Calculated properties

## H₂O* + Cl* → HCl* + OH* on Mo(110) (8.9 Cl/nm² precoverage), 1.12 nm² cell
rev-vdW-DF2 results
remark: this method missed its lab check on clean surfaces' barriers; the layer rearranges into a higher form than its reference, and a lower one may exist
ΔE‡ from the separately adsorbed reactants: 0.59 eV
reverse barrier referenced to the products adsorbed separately: 0.67 eV

## reaction Ir(CH2CHCHCH2)(Cp)* + O* → Ir(Cp)* + CH2CHCHCH2O* on Ir(211) precovered with 7.7 O per nm², 1.82 nm² cell
rev-vdW-DF2 results
remark: this method missed its lab check on clean surfaces' barriers; the barrier may be too high, as the path starts above the reactants' lowest state; the barrier may be too low, as DFT didn't follow the whole path; DFT didn't follow the whole path
ΔE‡ from the separately adsorbed reactants: 1.85 eV

## reaction CH₂CHCHCH₂* + O* → CH₂CHCHCH* + OH* on the Rh(100) surface
RPBE//rev-vdW-DF2 results
ΔE‡ from the separately adsorbed reactants: 1.23 eV

## the reaction Ru(acac)2(CO)2* + O* → Ru(acac)2(CO)* + CO2* on Ru(0001) precovered with 5.0 O per nm², 1.59 nm² cell, acac: acetylacetonate
RPBE//rev-vdW-DF2 results
remark: the barrier may be too low, as DFT didn't follow the whole path; DFT didn't follow the whole path
ΔE‡ from the separately adsorbed reactants: 1.61 eV